Compound  Space group  Theory  Computed band gap [eV]
monoclinic RhAgTe4  P21/c, monoclinic  HSE06  0.00